| Formula | Space group | System | Functional | Remark | Result |
|---|---|---|---|---|---|
| NbCrBa₂O₆ | Fm-3m | -1.6% uniaxial deformation along [111] | PBEsol | not the ground state | largest local spin magnetic moment μ_spin 2.619 Bohr magnetons; magnetocrystalline anisotropy energy (positive for an easy axis) 0.003 meV per atom; volumetric magnetocrystalline anisotropy Kmc (positive for easy axis, negative for easy plane) 0.041 MJ/m³; orbital magnetic moment μL of the most magnetic species -0.037 Bohr magnetons; elastic strain energy 2.922 meV per atom; uniaxial stress (tension positive) -4.399 GPa |
| AlLa₂O₂ | I4/mmm | - | HSE06 | - | lowest zone-center optical phonon frequency (negative if imaginary) 110.8 1/cm |
| ordered Al₀.₅Ga₀.₅Te | Cm | biaxially strained by +1.5% in the (001) plane | r²SCAN+D3(BJ) | doubtful | effective mass of electrons 0.28 m₀ |
| Zn₄Fe₃Ru | P4/mmm | - | LDA | - | magnetic moment 0.88 μB per atom |
| IrSn | R-3m | - | optB88-vdW | - | K0 156 GPa |
| MgTa₈ | I4/mmm | - | PET-OMAD-S (machine-learned potential) | - | ΔEf 0.14 eV per atom |
| NiNb₃O₈ | Cm | - | r²SCAN+rVV10 | - | density of states within about 0.4 eV of the Fermi energy 0.192 states/eV per atom; spin polarisation of the electronic states near the Fermi level -5.65 %; largest local spin magnetic moment μ_spin 1.664 Bohr magnetons |
| NiTiSc | Pnma | - | r²SCAN+rVV10 | - | ΔEf -0.37 eV per atom |
| HoTeH | P-6m2 | - | PBEsol+SOC | not the ground state | density of states within about 0.2 eV of the Fermi energy 1.535 states/eV per atom; largest local spin magnetic moment μ_spin 3.599 Bohr magnetons; largest orbital moment magnitude on any atom 4.025 Bohr magnetons |
| Cu₂CaSiSe₃Te | Ama2 | - | rMS-RPBEl | doubtful: it includes the strain energy of another functional's geometry | energy difference ΔE with respect to the Cm arrangement having 54% dissimilar-atom pairs 6.146 meV per atom |
| NOBrF₄ | I4cm | P = 1 GPa | r²SCAN+D3(BJ) | doubtful: two programs disagree under rev-vdW-DF2 | harmonic mean of the directional hole effective masses 6.696 m₀ |
| ScAgSe₂ | Ama2 | - | HSE06 | doubtful: it includes the strain energy of another functional's geometry | ΔEf -1.13 eV per atom |
| V₃GeC | Cmcm | - | PET-OMAD-S (machine-learned potential) | - | ΔEf -0.55 eV per atom |
| SrTeF₆ | C2/m | - | PET-MAD-S 1.6 (machine-learned potential) | - | ΔEf -2.90 eV per atom |
| ZnFeMnMo | F-43m | biaxially strained by -3% in the (001) plane | MS2 | doubtful | magnetic moment 1.19 μB per atom |
| NiAuS₂ | P2/c | - | r2SCAN | - | density of states within about 0.2 eV of the Fermi energy 0.574 states/eV per atom; energy difference ΔE with respect to the C2/c phase 19.13 meV per atom |